{"compound": "Ir(MeCp)(chd) adsorbed on Ir(211) precovered with 5.5 H per nm²", "system": "1.82 nm² cell, chd: 1,3-cyclohexadiene", "method": "r2SCAN+rVV10//rev-vdW-DF2", "remark": "the same calculation in rev-vdW-DF2 missed its lab check on clean surfaces; an adsorbate's ring lies on the surface, and has nearly left its metal", "adsorption energy (negative values indicate binding) [eV]": -4.19}
{"compound": "(La, P)-codoped t-Hf₀.₅Zr₀.₅O₂ (P42/nmc) with dopants on 3.12% and 3.12% of cation sites, respectively", "system": "unstressed, disorder represented by a single Hf₁₅Zr₁₅LaPO₆₄ quasirandom cell", "method": "r2SCAN+rVV10", "remark": "the tetragonal cell is distorted, and is tetragonal only on average", "mass per unit volume [g/cm³]": 8.079, "effective frequency of the polar phonons [cm-1]": 213}
{"compound": "cadmium telluride (CdTe)", "system": "F at an interstitial site", "method": "DD-RSH-CAM", "remark": "a lower state may be missing; spin-orbit coupling matters here, and is left out; this method missed its lab check", "(+/−) charge transition level above the VBM [eV]": 0.39, "(+/−) charge transition level below the CBM [eV]": 1.57}
{"compound": "CHC* dissociation to C2* + H* on the Ru/Si termination of CsCl-type RuSi(110), Si-precovered at 14.4 nm⁻²", "system": "surface cell area 0.97 nm²", "method": "optB88-vdW//rev-vdW-DF2", "remark": "not checked against measurements; an adsorbed state may be short-lived; the surface itself rearranges", "reaction energy with each species adsorbed separately [eV]": 0.60}